At the HSE06 level, Mo2 Re1 Te6 in C2/m, monoclinic shows a computed bandgap of 0.00 eV. At the r²SCAN level, Ag2 S1 Se3 Si1 Zn1 in Cm, monoclinic (+2.4% (001) biaxial strain, out-of-plane dimension fixed) (remark: doubtful) shows a hole effective mass (harmonic mean over directions) of 0.552 m_0. At the r²SCAN level, Cr1 N2 W1 in R3m, rhombohedral (spin-parallel state) shows a magnetic moment of 0.66 μB/atom. According to GGA-PBEsol, Al5 Cu4 Rh1 in C2/m, monoclinic has a Debye temperature Θ_D from the average sound velocity of 486.6 K. According to HSE06, Bi1 Co1 La4 Sb1 in Amm2, orthorhombic (+3% [100] uniaxial strain) has a computed bandgap of 0.00 eV. At the GFN1-xTB (tight binding) level, Al4 Bi1 P3 in I-42m, tetragonal shows a K_0 of 57 GPa. At the PET-MAD-S 1.6 (machine-learned potential) level, Ga5 Hf1 Ir1 in P4/mmm, tetragonal shows a G_VRH of 43.70 GPa, an E_Hill of 114.2 GPa, a C11 of 173.5 GPa, a C12 of 49.66 GPa, a C13 of 65.69 GPa and a C33 of 177.2 GPa. At the PET-MAD-S 1.6 (machine-learned potential) level, SnGe4Si7 in P3m1 shows a formation enthalpy of 0.05 eV/atom. At the PBEsol+D3(BJ) level, KMgBiI6 in P312 (at 3 GPa) shows a volume of 35.0 A^3/atom. According to WC, Au5 Ni4 in I4/mmm, tetragonal has a DOS near E_F (about ±0.2 eV) of 1.271 states/eV per atom and a maximum site-projected spin moment of 0.339 Bohr magnetons. According to r²SCAN, Al3 Hf3 Pt1 Rh2 in P-62m, hexagonal has a formation enthalpy of -0.99 eV/atom. According to GGA-PBEsol, Co2FeNi3 in P4/mmm has a formation enthalpy of -0.01 eV/atom. At the HSE06 level, NiAs-type CrTe in P6_3/mmc, hexagonal (remark: doubtful: it includes the strain energy of another functional's geometry) shows a formation enthalpy of -0.41 eV/atom. At the MS-B86bl level, Fe3 V1 in Pm-3m, cubic (remark: doubtful) shows a volume of 11.1 A^3/atom. At the HSE06 level, Cu2Au3Sn in Cmmm shows a volume of 16.7 A^3/atom. At the rev-vdW-DF2 level, NbSnPtS6 in P3m1 (+3.38% shear strain between [1-100] and [11-20]) shows a DOS near E_F (about ±0.2 eV) of 0.271 states/eV per atom, a strain energy per atom of 4.078 meV/atom and a shear stress τ of 1.916 GPa. According to r²SCAN, Ca1 Cu1 Te2 in P4/mmm, tetragonal has a computed bandgap of 0.00 eV. At the optB88-vdW level, O6 Pb1 Sr1 Ti2 in P4/mmm, tetragonal (2 GPa) shows a CBM effective mass of 0.62 m_0. According to GGA-PBEsol, Mg1 Mn1 O2 in P2_1/m, monoclinic (+0.75% [100]/[010] shear strain) has a maximum site-projected spin moment of 4.309 Bohr magnetons, a strain energy per atom of 0.126 meV/atom and a shear stress τ of 0.539 GPa. When unstrained TiCo2Al (L2_1, Fm-3m) is measured, the saturation moment per atom is 0.175 μB. According to LDA+SOC, Heusler TiCo2Al in Fm-3m (+3% uniaxial strain along [001]) has a magnetic moment of 0.00 μB/atom. According to LDA, Sc5CoGa4 in P4/mmm (-2% biaxial strain in the (001) plane) has a magnetic moment of 0.04 μB/atom. At the r²SCAN+rVV10 level, Ge1 In1 Li2 Sr1 in I4mm, tetragonal shows a DOS near E_F (about ±0.2 eV) of 0.439 states/eV per atom. At the GGA-PBEsol level, La2 Ni1 O6 V1 in R-3, rhombohedral (remark: not the ground state) shows a DOS near E_F (about ±0.2 eV) of 0.569 states/eV per atom, a spin polarisation in the vicinity of the Fermi level of 40.89 % and a maximum site-projected spin moment of 1.354 Bohr magnetons. At the HSE06 level, Ir2 Mg1 Ta1 in P4/mmm, tetragonal (remark: doubtful: the cell is unstable against strain in DFT) shows a C11 of 123.2 GPa, a C12 of 403.2 GPa, a C13 of 111.0 GPa, a C33 of 308.0 GPa and a C44 of 91.28 GPa.